Computed values

NH2/NH-terminated amorphous Si3N4 (4.3 NH2/nm², 4.3 NH/nm²), reaction [C6H4N3]* + Mo(CO)6 → [C6H4N3]Mo(CO)5* + CO at a full inhibitor layer of benzotriazole (bound by benzotriazole + NH2* → C6H4N3* + NH3; 3.4 per nm²), less one molecule per cell,, surface cell area 1.16 nm²; r2SCAN+rVV10 (remark: an unconfirmed saddle; one patch of a glass that a learned potential made; the slab has a lower form); Bader charge of the reacting N atom at the transition state: -0.65 e; Bader charge of the reacting Mo atom at the transition state: 1.41 e; Bader charge of the reacting C atom at the transition state: 1.19 e